First-principles data

At the PBEsol ΔSCF on r²SCAN+rVV10 geometries level, a surface Ge atom (bonded to 3 Ge, and to Cl of the adsorbate; 0.6 Å below the adsorbate-free surface's top heavy atom; one of 2 alike) beside the adsorbed product of the step TiCl4 → TiCl3* + Cl* on clean Ge(100)-p(2×2) surface with asymmetric dimers (0.78 nm⁻² coverage) (remark: its lab check passed, but had no case like this; a 3p hole stands in for the 3d one; the product may have lower forms) shows a Ge 3d5/2 binding energy (referenced to the vacuum level of the adsorbate-free surface, calibrated to one measured line) of 34.18 eV and a XPS chemical shift of Ge 3d5/2 from the substrate component of 0.36 eV.